Simulation summary

* Ga7AlAs8 (F-43m), substitutional K on the Al site, ordered structure, atoms exchanged with the bulk elements: HSE06 hybrid DFT (remark: not converged with the cell's size; not checked against measurements) defect formation energy of the 0 charge state for E_F at the valence band edge 3.93 eV
* wurtzite AlN (P63mc), Si on Al's site next to a vacancy of N, net spin 0 μB at charge 0 and 1 μB at charge -1: HISS (remark: such values missed their lab check) 0 K emission peak width (FWHM) for capture of a VBM hole by the -1 charge state 0.55 eV
* Ru/o-HfO2/Ru stack in short circuit ((111)-oriented Pca2_1 film, (0001)-oriented metal), 6 cation planes thick, hcp Ru strained to fit the film, abrupt single-domain model, polarization counted from cubic fluorite, with 1 O removed for each outermost cation at its top interface, at the bottom electrode: LDA on r2SCAN+rVV10 geometries (remark: the same calculation in r2SCAN+rVV10 missed its lab check; includes any change in the interface's bonding) n-type SBH difference between polarization states (away from minus toward the electrode) -0.30 eV
* α-cristobalite SiO2(101) with 4.9 single silanols per nm², reaction O-BH2* + O3 → O-BH(OOOH)* (oxidant's insertion; following O-H* + BH3 → O-BH2* + H2; the grafted B is bonded to one O of the surface), 1.63 nm² cell: ωB97M-V//r2SCAN+rVV10 (remark: not checked against measurements) adsorption energy prior to reaction, negative for binding -0.26 eV, energy change on going from the separated reactants to the product -4.51 eV
* wurtzite ZnO (P63mc), Ir on Zn's site, charge 0, spin 3/2, about C3v symmetry, nucleus: Zn with 4 O at 1.96 to 1.98 Å, 3.26 Å from the atom with the most spin, mean of 6 alike: HSE06 hybrid DFT (remark: the isotropic part lacks core polarization) ⁶⁷Zn HFC tensor eigenvalue of least magnitude -1.09 MHz, ⁶⁷Zn principal hyperfine coupling constant (intermediate in magnitude) -1.33 MHz, ⁶⁷Zn HFC tensor eigenvalue of greatest magnitude -1.79 MHz
* 3C-silicon carbide (F-43m), substitutional Ru on the Si site, total spin moment of 1 μB in the +1 charge state and 0 μB in the 0 charge state: HISS (remark: such values missed their lab check) E(q = +1, R_eq of q = 0) − E(q = +1, R_eq of q = +1) 0.25 eV, mean number of phonons emitted (Huang–Rhys factor) on relaxing in charge state +1 from the charge 0 geometry 2.9, effective phonon energy ħΩ in charge state +1, along the +1/0 configuration coordinate 75 meV, E(q = 0, R_eq of q = +1) − E(q = 0, R_eq of q = 0) 0.25 eV, mean number of phonons emitted (Huang–Rhys factor) on relaxing in charge state 0 from the charge +1 geometry 2.9, effective phonon energy ħΩ in charge state 0, along the +1/0 configuration coordinate 77 meV
* baddeleyite (zirconia), substitutional N on the O site neighboring substitutional N on the O site, charge +2, spin 1, on the O site with 3 Zr at a mean 2.09 Å and the O site with 3 Zr at a mean 2.09 Å, about C1 symmetry, nucleus: Zr with 5 O at 2.03 to 2.17 Å and 2 N at 2.23 to 2.38 Å, 2.23 Å from the atom with the most spin: r2SCAN on HSE06 geometries (remark: the ground state is unsure) site spin magnetisation (Voronoi-cell integration) 0.099 electrons
* rhodium aluminide (Pm-3m), Mn solute, chemical-potential range limited by precipitation of the pure elements or by vacancies forming spontaneously, without other compounds as competing phases: PBEsol on r2SCAN geometries (remark: the same calculation in r2SCAN missed its lab check) activation energy for Al-vacancy-mediated diffusion at equilibrium under Rh-rich conditions, referenced to the most stable site 2.82 eV, equilibrium activation energy for diffusion by the Al vacancy mechanism, relative to its most stable site (Al-rich limit) 6.47 eV